Calculated properties

compound & case & method & remark & isotropic hyperfine interaction with the indium-115 nucleus [MHz] & ¹¹⁵In A-tensor principal value (smallest by absolute value) [MHz] & A$_{mid}$(¹¹⁵In) (hyperfine principal value of intermediate magnitude) [MHz] & principal hyperfine parameter A$_{ii}$ of ¹¹⁵In (largest in magnitude) [MHz] \\
\hline
amorphous InGaZnO$_4$ & In atom (neighbours O at 2.10, 2.11, 2.12, 2.19 and 2.43 Å; nearest metal Ga at 3.33 Å; 2.53 Å from the defect) at an O vacancy (charge +1; the missing O was bonded to 3 In and 1 Ga; nearest metals In at 2.1 Å, In at 2.3 Å, Ga at 2.3 Å, In at 2.5 Å and Ga at 3.4 Å) & r²SCAN & not checked against measurements; a learned potential made the glass; it may ionize in a larger cell; this method's Ga and In couplings were 30 to 70% too small in two measured radicals; the isotropic part lacks core polarization; this form is never the stable one in HSE06 & 724 & 722 & 722 & 727 \\